Simulation summary

According to DFT-PBE, Pb3WO5BrCl in Cmcm (-3% biaxial strain in the (010) plane) (remark: doubtful) has a conduction-band effective mass of 1.43 mₑ.